Calculated properties

crystal & system & theory & remark & q$_{TS}$(Zr) of the reacting atom (Bader) [e] & q$_{TS}$(F) of the reacting atom (Bader) [e] & q$_{TS}$(H) of the reacting atom (Bader) [e] \\
\hline
surface-fluorinated monoclinic ZrO$_2$($\bar{1}$11) (F coverage: 18.0 atoms/nm²) & ligand transfer F* + Hhfac → hfac* + HF, which hands hfac to a top Zr atom (originally bonded to 5 F and 3 O), surface area of 1.33 nm² per cell & r²SCAN+rVV10 & the starting site has a lower form; the surface is metastable, as it has a lower form & 2.79 & -0.75 & 0.77 \\